Computed values

tetragonal IrTa (space group P4/mmm) by r2SCAN → formation energy -0.65 eV/atom
trigonal ordered HfSe₀.₅S₁.₅ (space group P3̄m1) by rev-vdW-DF2 → formation energy -1.56 eV/atom
KTP-type KGeO₅P by HSEsol → formation energy -2.23 eV/atom
cubic ZnCuPtPd (space group F4̄3m) by r2SCAN → formation energy -0.43 eV/atom
monoclinic MgKGeSe₃ (space group Cm) by PBE → formation energy -0.90 eV/atom
monoclinic ThSrCs₂O₄ (space group P2/m) by r2SCAN → formation energy -2.77 eV/atom
monoclinic Na₆Si₂O₇ (space group C2) by r2SCAN → formation energy -2.31 eV/atom [observed: Na6Si2O7 (phase not stated): formation enthalpy -3632 kJ/mol, or -2.5095 eV/atom (298 K)]
monoclinic ScCaNaO₃ (space group C2) by r2SCAN → formation energy -3.12 eV/atom
monoclinic Cd₂Co₆Th₃Y₈ (space group Cm) by r2SCAN → formation energy -0.08 eV/atom
cubic ZrRaS₃ (space group Pm3̄m) by r²SCAN+rVV10 → formation energy -2.13 eV/atom
trigonal CaSr₂F₆ (space group P3̄m1) by r2SCAN → formation energy -4.23 eV/atom
tetragonal Ni₄Co₉La₂Ca₄Sb (space group I4/mcm) by r2SCAN → formation energy -0.19 eV/atom
monoclinic CaGeOsO₅ (space group C2/c) by r2SCAN → formation energy -1.94 eV/atom
trigonal Ni₉Ta₂Mg (space group P3̄m1) by PBEsol → formation energy -0.32 eV/atom
Y2NH3 (space group P-3m1) by r²SCANh → formation energy -1.13 eV/atom
α-CaF₂ by HSE06 → formation energy -4.08 eV/atom [observed: formation enthalpy -1219.6 kJ/mol (fluorite, 298 K)]
cubic Ga₁₂PtZr₄ (space group Im3̄m) by r2SCAN → formation energy -0.49 eV/atom
hexagonal Be₂Zr (space group P6/mmm) by PBE → formation energy -0.17 eV/atom
rhombohedral Ca₂BN₂Cl (space group R3̄m) by r²SCANh → formation energy -1.76 eV/atom
orthorhombic NiLu₂Si₃ (space group C222₁) by r2SCAN → formation energy -0.82 eV/atom
trigonal Ga₃SrTe₄ (space group P3̄m1) by r²SCAN+rVV10 → formation energy -0.74 eV/atom
monoclinic BeBiCl₅ (space group C2/m) by r²SCAN+rVV10 → formation energy -1.35 eV/atom
rhombohedral LuTlOS (space group R3̄m) by r²SCAN+rVV10 → formation energy -2.31 eV/atom
Hg2TiSe2 (space group P-3m1) by r²SCAN+rVV10 → formation energy -0.76 eV/atom
rhombohedral Mn₇Cl₈ (space group R3m) by r²SCAN+rVV10 → formation energy -1.04 eV/atom
CaMgScF7 (space group Imma) by r2SCAN → formation energy -4.04 eV/atom
monoclinic LiNa₉Rb₂O₆ (space group Pm) by r2SCAN → formation energy -1.33 eV/atom
CsCoO2 (space group C2/c) by r²SCAN+U+rVV10 → formation energy -1.29 eV/atom
monoclinic Ru₃MoCa₂B₄ (space group P2/m) by r2SCAN → formation energy -0.32 eV/atom
rhombohedral BiAgSe₂ (space group R3̄m) by HSEsol → formation energy -0.31 eV/atom [observed: BiAgSe2 (P-3m1): formation enthalpy -94.1 kJ/mol (298 K, EMF)]
NiAs-type SnPt by PBE → formation energy -0.57 eV/atom [observed: formation enthalpy -117 kJ/mol, or -0.607 eV/atom (NiAs type, 298 K)]
trigonal FeY₂KS₅ (space group P3m1) by r2SCAN → formation energy -1.73 eV/atom